Calculated properties

Crystal & Case & Theory & Remark & Energy of the transition state relative to the neutral dangling bond alone and HF in the gas [eV] \\
\hline
a Ga dangling bond (backed by two As and one O) near the interface of Al2O3 on cation-terminated In0.5Ga0.5As(001) & 0.5 Å into the In0.5Ga0.5As from interface 1, the upper cation-terminated (001) face of In0.5Ga0.5As against Al2O3, total charge 0, reaction: Ga• + HF → Ga-F + H & r2SCAN & one path at one site in one model; the released atom ends up bonded, not free; an end point may not be fully relaxed; more than one step, with one saddle converged; not checked against measurements & 0.18 \\
Si dangling bond back-bonded to three N atoms near the interface of Si$_3$N$_4$ on the polar faces of GaN & 1.0 Å into the amorphous Si3N4 from interface 2, the N face, (000-1), of GaN against Si3N4, total charge 0, reaction: Si• + HF → Si-F + H & RPBE & one path at one site in one model; the released atom ends up bonded, not free; the top is that of the reactants' approach, before the bond breaks; not checked against measurements & 0.62 \\